{"compound": "Ti4WRu3", "space_group": "P4/mmm", "method": "hybrid DFT (HSE06)", "remark": "doubtful: it includes the strain energy of another functional's geometry", "energy of formation [eV/atom]": -0.73}
{"compound": "Ga2Al5P4Sb3", "space_group": "R3m", "method": "SCAN+rVV10", "remark": "doubtful: it includes the strain energy of another functional's geometry", "energy of formation [eV/atom]": -0.36}
{"compound": "Y2IrNi3", "space_group": "R-3m", "method": "DFT (r2SCAN)", "energy of formation [eV/atom]": -0.54}
{"compound": "KSc2FeO6", "space_group": "R-3", "method": "DFT-PBEsol", "energy of formation [eV/atom]": -2.35}
{"compound": "Cd6S3SeTe2", "space_group": "P3m1", "method": "DFT (LDA)", "remark": "doubtful: it includes the strain energy of another functional's geometry", "energy of formation [eV/atom]": -0.50}
{"compound": "CaAuZn2Si", "space_group": "I4mm", "method": "hybrid DFT (HSE06)", "energy of formation [eV/atom]": -0.44}
{"compound": "Rb2PdCl2FBr", "space_group": "Amm2", "method": "DFT (LDA)", "remark": "doubtful: it includes the strain energy of another functional's geometry", "energy of formation [eV/atom]": -1.68}
{"compound": "Sr3LaY3O9", "space_group": "R3", "method": "DFT (LDA)", "energy of formation [eV/atom]": -3.55}
{"compound": "CaNiIn2", "space_group": "Cmcm", "method": "optB88-vdW", "remark": "doubtful: it includes the strain energy of another functional's geometry", "energy of formation [eV/atom]": -0.41}
{"compound": "Cs2SnH6", "space_group": "P-3m1", "method": "DFT (LDA)", "energy of formation [eV/atom]": -0.18}
{"compound": "Y3Sc2GaN6", "space_group": "Cmmm", "method": "SG4", "energy of formation [eV/atom]": -1.42}
{"compound": "KAgNaIrH6", "space_group": "F-43m", "method": "DFT (r2SCAN)", "energy of formation [eV/atom]": -0.21}
{"compound": "Mo2MnVPt4", "space_group": "Cmmm", "method": "DFT (r2SCAN)", "remark": "doubtful", "energy of formation [eV/atom]": -0.42}
{"compound": "NiSc2O", "space_group": "R3m", "method": "r²SCAN+rVV10", "energy of formation [eV/atom]": -1.63}
{"compound": "Ga5N3P2", "space_group": "R3m", "method": "DFT (r2SCAN)", "energy of formation [eV/atom]": -0.33}
{"compound": "W4SiC3", "space_group": "Fmm2", "method": "DFT (r2SCAN)", "energy of formation [eV/atom]": 0.16}